crystal; space group; case; functional; remark; result
Mg₇ZnSeTe₇; Pmm2, orthorhombic; -; r²SCAN; -; mean atomic volume 32.1 Å³/atom
SrS₃ (010) surface; Aea2, orthorhombic; 8.1 Å film; optB88-vdW; doubtful: it includes the strain energy of another functional's geometry; γ_surf 0.46 J m⁻²
Y₄AlSe₂ (110) surface; Cmcm, orthorhombic; 7.6 Å film; GGA-PBEsol; -; electronic density of states near the Fermi level (within about 0.2 eV) 0.788 states/eV per atom
Hf₆CN₂ (112̄0) surface; P3̄1m, trigonal; 5.6 Å film; PET-OMAD-S (machine-learned potential); -; γ_surf 2.27 J m⁻²
MgYSc₂Zn₄; R3̄m, rhombohedral; La on the Y site, 14.3% La; r2SCAN+D3(BJ)-ATM+SOC; -; electronic density of states near the Fermi level (within about 0.4 eV) 0.594 states/eV per atom
NiSi; P4/mmm, tetragonal; -; GGA-PBEsol; -; "electronic density of states near the Fermi level (within about 0.2 eV) 0.437 states/eV per atom; Fermi velocity averaged over the Fermi surface 4.545 10⁵ m/s"
MnBi₂S₄; I4₁/amd, tetragonal; Cd on the Bi site, 1 in 8; optB88-vdW+U; -; "calculated largest energy gap near the Fermi level 1.465 eV; calculated energy of the lowest unoccupied state relative to the highest occupied state 0.000 eV"
HfCu₈In₃; P3m1, trigonal; neutral Hf on the Cu site (site 4 of 4), 36-atom cell, from the pure elements; MACE-MPA-0 (machine-learned potential); -; E_f 0.76 eV
Nb2Co7; C2/m; (001) surface, 5.8 Å film; HSE03; -; calculated band gap 0.00 eV
rock-salt SnTe; Fm-3m; W substituting for Sn, 1 in 16; HSE; doubtful: the moment doesn't fit the electron count, so bands are partly filled on this k-mesh; "calculated energy of the lowest unoccupied state relative to the highest occupied state 0.000 eV; net μ_spin per cell 3.75 μB; highest spin moment of any atom 2.613 μB"
CeRuSiH; P4/nmm, tetragonal; -; GGA-PBEsol; -; mean atomic volume 15.0 Å³/atom
D022 NbAl₃ (100) surface; -; 7.6 Å film; GGA-PBEsol; -; work function φ 4.42 eV
BaMgAg₂V₂O₈; P3̄, trigonal; -; SOGGA; -; "average ε∞ 4.632; mean long-wavelength refractive index 2.152"
stannite Cu₂ZnSnSe₄; -; Cr on the Cu site, 1 in 8; r²SCAN; -; ΔE_sub 0.22 eV
MgZn₃S₄; P3m1, trigonal; Bi on the S site (site 8 of 8), 4.17% Bi; r²SCAN; -; "lattice parameter along the a axis 3.874 Å; lattice parameter c 25.55 Å; average nearest-neighbor distance at the 4-coordinate dopant site 2.628 Å; volume change per atom 2.151 %"
2H-NbSe₂; P6₃/mmc, hexagonal; Te on the Se site, 1 in 16; rVV10; doubtful: the cell isn't fully relaxed; electronic density of states near the Fermi level (within about 0.4 eV) 0.744 states/eV per atom
Sr₂ZnSbP; Ima2, orthorhombic; -; MACE-MPA-0 (machine-learned potential); -; "transverse acoustic velocity vT in polycrystalline form 2.055 km s⁻¹; Debye temperature ΘD from the average sound velocity 222.2 K"
Mg4Rh5Ge; P4/mmm; -; r2SCAN+D3(BJ)-ATM+SOC; doubtful: it includes the strain energy of another functional's geometry; enthalpy of formation -0.53 eV per atom
ZnBF5; C2/c; Au substituting for Zn, 1 in 4; HSE; -; "calculated largest energy gap near the Fermi level 3.129 eV; calculated energy of the lowest unoccupied state relative to the highest occupied state 2.901 eV; net μ_spin per cell 1 μB; highest spin moment of any atom 0.607 μB"
MgTiZn (100) surface; P4/nmm, tetragonal; 7.9 Å film; GGA-PBEsol; -; γ_surf 1.44 J m⁻²
Si₅C; Cmc2₁, orthorhombic; -; BEEF-vdW; -; electronic density of states near the Fermi level (within about 0.4 eV) 0.073 states/eV per atom
C15 LaCo₂; -; -; PBEsol+DMFT; -; calculated band gap 0.00 eV
In5As2Sb3; C2/m; (110) surface, 7.8 Å film; HSE; doubtful: the cells may differ in a second way, such as a distortion that only some of them made, so their differences needn't come from the stated change; electronic density of states near the Fermi level (within about 0.2 eV) 0.141 states/eV per atom
KSnFI2; P21/m; sheet, 2 layers; rVV10; doubtful; electron band mass 0.50 m0